DFT results

| compound | space group | method | remark | mixing energy relative to Cu2SSe and Cu2TeSe in the P3m1 structure [meV atom⁻¹] |
|---|---|---|---|---|
| Cu6Te2SSe3 | P3m1 | MACE-MPA-0 (machine-learned potential) | doubtful: the cell and its end members may not have kept one structure | 7.655 |